Simulation summary

1. SrSi6N8 (Imm2): DFT (r2SCAN) Fröhlich coupling constant αh 3.7, Fröhlich α for electrons 3.8
2. GaAlSe₃ (Cmc2₁): r2SCAN and r2SCAN+rVV10 (remark: signs depend on the cell's orientation) electrooptic constant r33 -1.60 pm/V, electrooptic constant r23 1.31 pm/V, electrooptic constant r42 0.44 pm/V, electrooptic constant r13 0.13 pm/V, electrooptic constant r51 0.05 pm/V